1. a free-standing (110) film of 7 cation layers cut from tetragonal (P42/nmc) HfO2, indexed on a 3.6 × 3.6 × 5.2 Å cell, bare, held to its symmetry: r2SCAN+rVV10 (remark: not checked against measurements; keeps its phase only while its symmetry is held) surface energy σ (mean of both faces) 2.22 J/m², ΔE vs. bulk monoclinic (P21/c) 643.0 meV per cation, E_rel with respect to the lowest minimum located for this film 171 meV per cation, magnitude of the vacuum potential step across the slab 0.00 eV
2. a free-standing (10-10) film of 3 cation layers cut from hexagonal (P-3m1) La2O3, indexed on a 3.9 × 3.9 × 6.1 Å cell, bare: r2SCAN+rVV10 (remark: not checked against measurements) surface energy σ (mean of both faces) 1.67 J/m², energy relative to the bulk hexagonal (P-3m1) phase 827.3 meV per cation, magnitude of the vacuum potential step across the slab 0.01 eV